Calculations on $\mathrm{V_{O}}^{0}$ in O$_7$Ru$_2$Tb$_2$ (#227) (Wyckoff position 48f (0.41, 0.12, 0.12), in the O-rich limit) with r²SCAN yield an E$_{form}$ of 4.13 eV.
With r²SCAN, we obtain for $\mathrm{V_{Sb}}^{0}$ in Cu$_2$Sb$_2$Sr (#129) (Wyckoff position 2b (0.75, 0.25, 0.5), in the Sb-rich limit) an E$_{form}$ of 0.46 eV.
With r²SCAN, we obtain for a neutral Ba vacancy in BaCuF4 (Cmc21) (Ba-rich) an E$_{form}$ of 10.08 eV.
Calculations on $\mathrm{V_{Nb}}^{0}$ in Ti3P-type Nb$_3$Si (8g site at (0.1, 0.23, 0.02), under Nb-rich conditions) with r²SCAN yield an E$_{form}$ of 3.24 eV.
Calculations on a neutral C vacancy in Ti3GeC2 (P63/mmc) (C-rich) with r²SCAN yield an E$_{form}$ of 2.77 eV.
With r²SCAN, we obtain for $\mathrm{V_{Cu}}^{0}$ in L12 AlCu$_3$ (Cu-rich) an E$_{form}$ of 1.10 eV.
Calculations on $\mathrm{V_{Se}}^{0}$ in α-SeSn (#62) (Se-rich) with r2SCAN+rVV10 yield an E$_{form}$ of 2.47 eV.
With r²SCAN, we obtain for $\mathrm{V_{Sr}}^{0}$ in In$_2$PdSr (#63) (Sr-rich) an E$_{form}$ of 2.43 eV.
Calculations on $\mathrm{V_{O}}^{0}$ in Gd$_2$Mo$_3$O$_{12}$ (#15) (Wyckoff position 8f (0.11, 0.21, 0.41), in the O-rich limit) with r²SCAN yield an E$_{form}$ of 4.27 eV.
Calculations on $\mathrm{V_{O}}^{0}$ in α-Al$_2$O$_4$Sr (2a position, fractional coordinates 0.34, 0.5, 0.33, oxygen-rich environment) with r²SCAN yield an E$_{form}$ of 6.48 eV.
With r²SCAN, we obtain for a neutral Mo vacancy in Ca3MoO6 (R-3) (site 3a at 0 0 0, Mo-rich) an E$_{form}$ of 15.48 eV.
Calculations on $\mathrm{V_{Al}}^{0}$ in C15 Al$_2$Sc (Al-rich) with r²SCAN yield an E$_{form}$ of 2.11 eV.
Calculations on a neutral O vacancy in Ni3Sb4O6F6 (I-43m) (O-rich) with r2SCAN+U yield an E$_{form}$ of 3.90 eV.
Calculations on $\mathrm{V_{Ge}}^{0}$ in Ca$_2$Ge$_4$Ir$_3$Mn (#115) (1d site (0, 0, 0.5), under Ge-rich conditions) with r²SCAN yield an E$_{form}$ of 1.54 eV.
Calculations on a neutral Ru vacancy in marcasite-type RuSb2 (Pnnm) (Ru-rich) with r²SCAN yield an E$_{form}$ of 2.16 eV.
With r2SCAN+U, we obtain for $\mathrm{V_{Bi}}^{0}$ in mullite-type Bi$_2$Fe$_4$O$_9$ (Bi-rich) an E$_{form}$ of 6.60 eV.